With DFT-r2SCAN, we obtain for wurtzite Al0.67Sc0.33N with La on 8.33% of the cation sites ((0001) film at -2% biaxial strain, one quasi-random Al28Sc16La4N48 cell, uniform polarization reversal through the layered hexagonal structure) (remark: the same calculation in r2SCAN+rVV10 missed its lab check; real films switch at far lower fields) an intrinsic coercive field from the path's steepest slope (forward) of 37.9 MV/cm and an intrinsic coercive field from the path's steepest slope (backward) of 35.3 MV/cm.
With CCSD(T)//ωB97X-D3(BJ), we obtain for gaseous La(SH)2 (name: bis(sulfanyl)lanthanum) (remark: not checked against measurements) a vertical ionization energy of 5.79 eV, an adiabatic ionization energy of 5.63 eV and a vertical electron affinity of 1.32 eV.
Calculations on a Ni interstitial in Ni-Al compound NiAl (Pm$\bar{3}$m) with RPBE (remark: not checked against measurements) yield an effective formation energy (stoichiometric crystal at 300 °C) of 3.60 eV.
With PBE0-D3(BJ)//ωB97X-D3(BJ), we obtain for the gas-phase dissociative ionization e⁻ + TiCl2(NMe2)2 → TiCl2(NMe2) + NMe2⁺ + 2 e⁻ (remark: not checked against measurements; a ground state's spin is unsure; the ion is taken intact, though it has a lower isomer) a thermochemical threshold energy at 0 K of 11.72 eV.
With a mean-field microkinetic model on optB88-vdW//rev-vdW-DF2 (worse than guessing on published processes), we obtain for thermal ALD of ruthenium films on Ru(0001) from Ru(CH$_{2}$CHCHCH$_{2}$)(CO)$_{3}$, with H$_{2}$O as the second reactant (doses: 10 Pa for 2 s then 100 Pa for 10 s, with 5 s purges) (remark: this model missed its lab check; the precursor already loosens a ligand as it lands; the model has no sink for the precursor's carbon, so any that stays limits growth; self-limited growth, with solid C favoured) a net Ru growth per cycle (300 °C) of 1.4 atoms/nm².
With PBEsol on r²SCAN geometries, we obtain for an added Al atom in a-W$_{64}$B$_{20}$N$_{16}$ (relaxed from the largest voids, mean over sites) (remark: not checked against measurements; a learned potential made the glass) a solution energy (against bulk Al) of 0.35 eV.
With r²SCAN on r²SCAN+rVV10 geometries, we obtain for a Si atom (in C3H9Si; bonded to 3 C, and to 3 Mo of the surface) of the adsorbed product of the step SiMe3(NMe2) → SiMe3* + NMe2* on bare Mo(110) (coverage 0.89 per nm²) (remark: the product may have lower forms) a Bader charge of Si (ground state) of 1.72 e, a Bader charge of Si (with the core hole, counting its charge) of 0.88 e and an adsorbate's gain of Bader electrons with the core hole (which overstates the charge transfer) of 0.88.
Calculations on an O atom (bonded to 1 In and 2 Ga; 2.89 Å from the defect) at interstitial H (charge -1; as H on metal; nearest metals In at 1.9 Å, In at 2.0 Å, Ga at 3.2 Å, Ga at 3.3 Å and Ga at 3.4 Å) in amorphous form of InGaZnO$_{4}$ with DFT-r2SCAN (remark: such values missed their lab check; a learned potential made the glass; usually not the lowest form at this charge; includes a lasting rearrangement of the glass) yield a quadrupole coupling C_Q of ¹⁷O of 5.49 MHz and a field-gradient asymmetry η of 0.28.
With DD-RSH-CAM, we obtain for substitutional B on the Al site in aluminum arsenide (AlAs) an only stable charge of 0.00 e.
Calculations on interstitial H at the coincidence interface of Si-terminated CoSi2(111) with bcc Ta(110) (most stable interstitial site, one solute atom per 1.22 nm², matched at 5:8 surface cells, rotated by 24.7°, Ta strained by 0.5% and -1.5%) with DFT-r2SCAN (remark: not checked against measurements; an idealized interface, with no sites tried inside the Ta) yield a segregation energy from an interstitial site in bulk CoSi2 (negative if bound) of -1.28 eV.
With HSE06 on r²SCAN geometries, we obtain for a Ga atom (bonded to 4 O at 1.81 to 1.89 Å) in amorphous indium gallium oxide with an atomic In:Ga ratio of 1:2 (defect-free, quenched sample 1) (remark: such values missed their lab check; a learned potential made the glass) a quadrupole coupling C_Q of ⁷¹Ga of -16.4 MHz.
With scalar-relativistic CCSD(T), we obtain for an isolated pair of neutral B and Sc atoms (lowest electronic state found, classical scattering by the repulsive part of the potential, by centre-of-mass energy) (remark: not checked against measurements) a momentum-transfer cross section (at 100 eV) of 1.89 Å², a momentum-transfer cross section (at 300 eV) of 1.03 Å², a momentum-transfer cross section (at 1000 eV) of 0.415 Å² and a momentum-transfer cross section (at 3000 eV) of 0.159 Å².
With r²SCAN ΔSCF on r²SCAN+rVV10 geometries, we obtain for a Si atom (bonded to H and 3 C) of intact adsorbed SiHMe3 on bare α-Al$_{2}$O$_{3}$ (0001) substrate (coverage 0.73 per nm²) (remark: its lab check passed, but had no case like this; at best metastable, as a reacted form is lower) a core-level Si 2p3/2 binding energy (from the vacuum level of the adsorbate-free surface, calibrated to one measured line) of 106.33 eV.
Calculations on CoCp adsorbed on Co/Si-terminated CoSi(100) precovered with 13.7 Si per nm² (1.17 nm² cell) with optB88-vdW//rev-vdW-DF2 (remark: the same calculation in rev-vdW-DF2 missed its lab check on clean surfaces) yield a formation energy (against Co(s), CH4(g) and H2(g)) of 4.56 eV and a change in adsorption energy from the clean surface (positive if weaker) of 0.27 eV.
With ωB97M(2)//PBE0-D3(BJ), we obtain for the gas-phase reaction La(OtBu)3 + H2O → La(OH)(OtBu)2 + tBuOH (remark: not checked against measurements; the saddle lies below the separated products; the reactants first form a complex; the barrier from the reactants' complex may be much higher) an activation enthalpy at 298 K (one step, from separated reactants) of -63.8 kJ/mol.
Calculations on single Bi atom on freestanding 1T-ZrS$_{2}$ monolayer with one S vacancy in the top S layer with HSE06+rVV10 on r²SCAN+rVV10 geometries (remark: not checked against measurements; may not be converged) yield a barrier to pass through the sheet from where it lands (from above) of 3.77 eV and a barrier to pass through the sheet from where it lands (from below) of 3.77 eV.
With ωB97M-V//ωB97X-D3(BJ), we obtain for the dissociation of rearranged BBrI$_{2}$⁺ into BI$_{2}$⁺ and Br in the gas phase (remark: not checked against measurements) a dissociation energy at 0 K of 1.60 eV.
Calculations on the reaction SiH3CH3(g) → SiH2CH3* + H* (dissociative adsorption) at the two atoms of one dimer (bare Si and bare Si) on clean Si(001)-(2×1) with one subsurface As atom just below the reaction site (2.36 nm² cell) with RPBE//r²SCAN+rVV10 (remark: not checked against measurements; its electronic state is in doubt) yield an adsorption energy before reaction (negative if bound) of 0.14 eV and a reaction energy (from the separated reactants to the product) of -1.44 eV.
Calculations on the reaction O-H* + Hf(OiPr)4 → O-Hf(OiPr)3* + iPrOH (Hf(OiPr)4 = tetraisopropoxohafnium) at a full inhibitor layer of (dimethylamino)trimethylsilane (bound by SiMe3(NMe2) + H* → SiC3H9* + C2H7N; 2.8 per nm²), less one molecule per cell, on OH-terminated amorphous SiO$_{2}$ (4.1 OH nm⁻²) (1.45 nm² cell) with rev-vdW-DF2//r²SCAN+rVV10 (remark: not checked against measurements; from a constrained structure, not a true saddle; one patch of a glass that a learned potential made; the slab has a lower form) yield a transition-state energy (relative to the separated reactants) of -0.48 eV and a shift of the transition-state energy by the inhibitor (inhibited less uninhibited surface, each at its best site) of 0.69 eV.
With RPBE//rev-vdW-DF2, we obtain for Cu(111) with adsorbed CFCO (remark: the same calculation in rev-vdW-DF2 missed its lab check) a formation energy (against H2O(g), CH4(g), HF(g) and H2(g)) of 6.04 eV.
Calculations on the reaction SiH2Br2* → SiHBr2* + H* on Si-terminated C54-TiSi2(111) with harmonic transition-state theory on optB88-vdW//rev-vdW-DF2 (remark: the same calculation in rev-vdW-DF2 missed its lab check on barriers; no saddle, as the path falls straight to the products) yield a log10 of the forward rate constant in s⁻¹ (200 °C) of 12.4, a log10 of the forward rate constant in s⁻¹ (300 °C) of 12.4, a log10 of the forward rate constant in s⁻¹ (400 °C) of 12.4, a log10 of the backward rate constant in s⁻¹ (300 °C, per site at unit coverages) of 7.6 and a log10 of the reaction probability per collision from the gas (300 °C) of -0.1.
Calculations on an isolated pair of neutral Al and Cs atoms (lowest electronic state found, head-on collision, by centre-of-mass energy) with scalar-relativistic Hartree-Fock (remark: not checked against measurements) yield a distance of closest approach (at 1000 eV) of 0.556 Å and a distance of closest approach (at 3000 eV) of 0.3714 Å.
With PBE0-D3(BJ), we obtain for gaseous W(CF3)Cl5 a W-C distance (centre to ligand) of 2.260 Å, a shortest W-Cl distance (centre to ligand) of 2.246 Å, a longest W-Cl distance (centre to ligand) of 2.317 Å, an intrinsic atomic orbital charge on the central W of 1.30 e and a Bader charge on the central W of 2.48 e.
Calculations on dissociation of adsorbed cyclo[C(CHCH$_{3}$)CHCHCHCH] into cyclo[C(CHCH$_{2}$)CHCHCHCH]* and H* on Rh(111) with optB88-vdW//rev-vdW-DF2 (remark: the same calculation in rev-vdW-DF2 missed its lab check) yield an activation barrier from the adsorbed reactant of 0.71 eV and an energy of the transition state relative to the gas-phase reactant of -2.78 eV.